- OH-terminated m-ZrO2(-111) (4.5 bridging OH nm⁻²), C atom (in C6H18N3Zr; bonded to 3 H and N; one of 6 alike) of the adsorbed product of the step O-H* + Zr(NMe2)4 → O-Zr(NMe2)3* + HNMe2, adsorbate coverage of 0.75 per nm²: PBEsol ΔSCF on r2SCAN+rVV10 geometries (remark: its lab check passed, but had no case like this; the product may have lower forms) C 1s core-electron binding energy (CEBE) from the adsorbate-free substrate's vacuum level on a scale anchored to one measured line 290.05 eV